BiAuSeS (space group No. 160); r²SCAN+rVV10; E_form: -0.2 eV/atom
Cs3Rb2KI6 (space group No. 12); HSE06; calculated band-gap energy: 4.9 eV
MnAl3 (space group P42/mnm); r2SCAN; 400–700 nm absorption cross section per volume of a sphere in water in the small-particle limit: 8.6 μm²/μm³; 700–1350 nm absorption cross section per volume of a sphere in water in the small-particle limit: 2.9 μm²/μm³
Bi2NiRhO8 (space group No. 10); r²SCAN+U; intraband plasma frequency: 0.36 eV; Fermi-surface rms average of v_F: 0.68 ×10⁵ m/s; ρ_0λ product: 295 ×10⁻¹⁶ Ω m²; lowest Drude plasma frequency: 0.26 eV; Drude plasma energy (maximum over directions): 0.46 eV; product of resistivity and electron mean free path along the most favourable axis: 171 ×10⁻¹⁶ Ω m²
RbMnAsO (space group Pmc21); HSE06; calculated min. direct gap: 0.67 eV
Y3SbAs2 (space group No. 164); r²SCAN+rVV10; interband ε_2 averaged over 800–2500 nm: 7.8
Na3Ni2FeO6 (space group No. 12); r²SCAN+U; electron effective mass along b: 1.8 m₀; conduction-band effective mass at 16° from the normal to the (001) plane: 4.2 m₀; electron effective mass in a direction tilted 16 degrees from the a axis: 11 m₀
YCo4Ge6 (space group No. 121); r2SCAN; interband part of Im ε(ω) at a photon energy of 3 eV: 19; interband part of Im ε(ω) at a photon energy of 5 eV: 14
Y3Cu4Si2 (space group No. 12); r2SCAN; free-carrier plasma energy without interband screening: 3.51 eV; smallest eigenvalue of the unscreened plasma frequency tensor: 3.00 eV; lowest plasmon excitation energy: 14.13 eV; localized surface plasmon resonance quality factor −ε_1/ε_2 at 633 nm: 0.66; fraction of incident sunlight absorbed by an opaque specimen: 41 %; luminous transmittance of a 10 nm thick film: 40 %
CaRh3GeSi (space group P-6m2); r2SCAN; L*: 84; a* (CIELAB colour): -5; colour coordinate b*: 13; C*: 14
ScCrIr2Sb2 (space group No. 31), 193Ir Mössbauer effect; r2SCAN; average isomer shift relative to Ir metal: 0.41 mm/s
Hf6Al7 (space group No. 166); r2SCAN; 400–700 nm absorption cross section per volume of a sphere in water in the small-particle limit: 13 μm²/μm³; 700–1350 nm absorption cross section per volume of a sphere in water in the small-particle limit: 3.6 μm²/μm³
Cs2NaPO4 (space group No. 11); HSE06; calculated min. direct gap: 6.22 eV; bandgap calculated with spin–orbit coupling (SOC): 6.23 eV
Sc3PdPt2 (space group No. 123); r2SCAN; 400–700 nm absorption cross section per volume of a sphere in water in the small-particle limit: 33 μm²/μm³; 700–1350 nm absorption cross section per volume of a sphere in water in the small-particle limit: 5.5 μm²/μm³
Sc7Hf (space group No. 71); r2SCAN; Sc 3d orbital occupancy per atom: 1.9; scandium 3d band centre (filled states only, Fermi level at zero): -0.95 eV; Hf 5d orbital occupancy per atom: 3.0; hafnium 5d band centre (filled states only, Fermi level at zero): -1.05 eV
Rh2ZnAl (space group No. 123); r2SCAN (remark: metallic, and in good metals electrons carry most of the heat); Wiedemann–Franz electronic thermal conductivity at 300 K: 220 W/m·K; ratio of bulk modulus to shear modulus: 1.96; longitudinal sound velocity: 6.09 km s⁻¹; shear-wave speed c_s: 3.36 km s⁻¹; average elastic wave velocity v_m: 3.74 km s⁻¹; Debye temperature (Θ_D): 471 K; minimum lattice thermal conductivity: 1.3 W/m·K